First-principles data

Si monovacancy near the interface between SiO2 and Si(110), d = 1.0 Å into Si from interface 1, site coordinated by 1 O and 3 Si atoms by HSE06 (remark: one site in one model; one charge is only metastable; includes a wider rearrangement of the stack; not converged with the cell's size; this method missed its lab check) → vertical charge transition level above the Si VBM (charge +2 → +1) 0.09 eV, lattice relaxation energy following the vertical +2 → +1 transition 0.20 eV, mass-weighted displacement ΔQ between charge states +2 and +1 2.2 amu^½ Å